r²SCAN run on Cs2Cr2UO15N2 (space group #2) finished: electrons per atom (filled shells, U 5f) = 2.6, band centre from the valence band top (filled shells, U 5f) = -1.41 eV, electrons per atom (filled shells, N 2p) = 1.8, band centre from the valence band top (filled shells, N 2p) = -7.45 eV, electrons per atom (filled shells, O 2p) = 4.5, band centre from the valence band top (filled shells, O 2p) = -2.16 eV
r2SCAN+U run on Na2CoGeO4 (space group Pc) finished: electrons per atom (filled shells, O 2p) = 5.2, band centre from the valence band top (filled shells, O 2p) = -2.95 eV
r²SCAN run on Ba2VO7P (space group #8) finished: electrons per atom (filled shells, Ba 5p) = 5.9, band centre from the valence band top (filled shells, Ba 5p) = -10.32 eV, electrons per atom (filled shells, V 3d) = 3.0, band centre from the valence band top (filled shells, V 3d) = -3.09 eV, electrons per atom (filled shells, P 3p) = 1.1, band centre from the valence band top (filled shells, P 3p) = -4.44 eV
r²SCAN run on Rh5YP2 (space group #71) finished: electrons per atom (filled shells, Y 4d) = 1.9, band centre from the Fermi level (filled shells, Y 4d) = -2.73 eV, electrons per atom (filled shells, Rh 4d) = 8.2, band centre from the Fermi level (filled shells, Rh 4d) = -2.83 eV, electrons per atom (filled shells, P 3p) = 3.4, band centre from the Fermi level (filled shells, P 3p) = -5.44 eV
r²SCAN run on NbRh3Ba4O12 (space group #166) finished: electrons per atom (filled shells, Ba 5p) = 5.9, band centre from the Fermi level (filled shells, Ba 5p) = -11.69 eV, electrons per atom (filled shells, Rh 4d) = 7.1, band centre from the Fermi level (filled shells, Rh 4d) = -3.65 eV, electrons per atom (filled shells, Nb 4d) = 2.7, band centre from the Fermi level (filled shells, Nb 4d) = -4.78 eV
r2SCAN+U run on NiAgF5 (space group #15) finished: electrons per atom (filled shells, Ag 4d) = 9.0, band centre from the valence band top (filled shells, Ag 4d) = -3.60 eV, electrons per atom (filled shells, Ni 3d) = 8.1, band centre from the valence band top (filled shells, Ni 3d) = -2.00 eV, electrons per atom (filled shells, F 2p) = 5.6, band centre from the valence band top (filled shells, F 2p) = -3.11 eV
r2SCAN+rVV10 run on C14H12Cl2OS (space group P1) finished: electrons per atom (filled shells, S 3p) = 2.7, band centre from the valence band top (filled shells, S 3p) = -4.70 eV, electrons per atom (filled shells, Cl 3p) = 5.1, band centre from the valence band top (filled shells, Cl 3p) = -2.97 eV
r2SCAN+U run on CrTiO4H (space group #26) finished: electrons per atom (filled shells, H 1s) = 0.3, band centre from the valence band top (filled shells, H 1s) = -7.54 eV